Simulation summary

Within r²SCAN+U, monoclinic Co2Sc3F15 [Pm] is found to have an average volume per atom of 15.9 Å³ per atom. half-Heusler LiCdP was studied in HSE06 hybrid DFT, where its calculated direct band gap equals 1.41 eV. Measurements on LiCdP (F-43m) find a band gap of 1.3 eV (half-Heusler). tetragonal BaNiF5 [P42/mmc] was studied in r²SCAN+U, where its average volume per atom equals 17.7 Å³ per atom. BaNi2S2 [I4/mmm] was studied in r2SCAN meta-GGA (remark: the magnetic order is undecided), where its largest site-resolved magnetic moment equals 0.92 μB, its spontaneous magnetization equals 0.26 T, its magnitude of the spin polarisation of the Fermi-level density of states equals 100 % and its energy by which FM order is favored over the best competing order equals 1 meV per magnetic atom. Within DFT (PBEsol), hexagonal lead difluoride [P-62c] is found to have a heat of formation of -2.31 eV per atom. Measurements on PbF2 (phase not stated) find a formation enthalpy of -158.5 kcal/mol (single crystal, 298 K). Within r2SCAN meta-GGA, LiSr3SbO6 [R-3c] is found to have an energy liberated on incorporation of CO2 of 2.07 eV per molecule and a first-step CO2 uptake by mass of 21.1 %. Within r²SCAN+rVV10, orthorhombic KMnHO [Pca21] is found to have a heat of formation of -1.13 eV per atom. orthorhombic Y2Ni3Si6 [Cmmm] was studied in r2SCAN meta-GGA, where its mass density equals 5.19 g/cm^3, its atomisation energy per atom equals 5.31 eV per atom and its density of states at the Fermi level equals 0.25 per eV per atom.